DFT results

Q: What does PBEsol on r²SCAN+rVV10 geometries give for a vacant N site at the (101̄0)-oriented 180° domain wall in w-AlN (zigzag-type IDB*, defect charge state +3, defect coverage of one per 93 Å² of wall, planar wall displacement) (remark: not checked against measurements; uncorrected for its images' field, which can attract the wall)?
A: The barrier for the wall to step through the defect (easier direction) is 1.905 eV, the barrier for the wall to step through the defect (harder direction) is 2.872 eV, the highest overall climb for the wall to pass the defect (easier direction) is 3.407 eV and the highest overall climb for the wall to pass the defect (harder direction) is 3.571 eV.

Task: estimate the r²SCAN on r²SCAN+rVV10 geometries result for an O vacancy at the 180° domain wall on (010) in polar orthorhombic (Pca2₁) HfO₂ (with the tetragonal pattern reversed and the polar layers in register, which is locally Pbca, at +1% biaxial strain across the polar axis, charge +2, defect at (0.25, 0.25, 0.25) of the non-polar parent's cell, 4-fold O site, one defect per 53 Å² of wall, wall moving with oxygen crossing the cation plane) (remark: not checked against measurements; uncorrected for its images' field, which can attract the wall).
Answer: barrier for the wall to step through the defect (easier direction) 1.362 eV, barrier for the wall to step through the defect (harder direction) 1.377 eV, highest overall climb for the wall to pass the defect (easier direction) 1.430 eV and highest overall climb for the wall to pass the defect (harder direction) 1.431 eV

Q: What does LDA on r²SCAN+rVV10 geometries give for N_O at the 180° domain wall on (010) in polar orthorhombic HfO₂ (space group Pca2_1) (with the tetragonal pattern reversed and the polar layers in register, which is locally Pbca, at +1% biaxial strain across the polar axis, charge -1, defect at (0.25, 0.25, 0.25) of the non-polar parent's cell, 4-fold O site, one defect per 53 Å² of wall, wall moving with oxygen crossing the cation plane) (remark: not checked against measurements; uncorrected for its images' field, which can attract the wall)?
A: The barrier for the wall to step through the defect (easier direction) is 0.884 eV, the barrier for the wall to step through the defect (harder direction) is 0.886 eV, the highest overall climb for the wall to pass the defect (easier direction) is 0.947 eV and the highest overall climb for the wall to pass the defect (harder direction) is 0.952 eV.

Q: What does r²SCAN+rVV10 give for an O vacancy at the 180° domain wall on (100) in polar orthorhombic (Pca2₁) Hf₀.₅Zr₀.₅O₂ (tetragonal mode preserved across the wall, polar layers in registry, layered cation order along c, q = 0, defect at (0.25, 0.25, 0.25) in the nonpolar parent cell, 4-fold coordinated O site, one defect per 51 Å² of wall, wall motion with O remaining in its cation tetrahedron) (remark: not checked against measurements; the fixed cell favours places midway through a step; depends on the cell's width)?
A: The barrier for the wall to step through the defect (easier direction) is 0.240 eV, the barrier for the wall to step through the defect (harder direction) is 0.273 eV, the highest overall climb for the wall to pass the defect (easier direction) is 0.337 eV and the highest overall climb for the wall to pass the defect (harder direction) is 0.390 eV.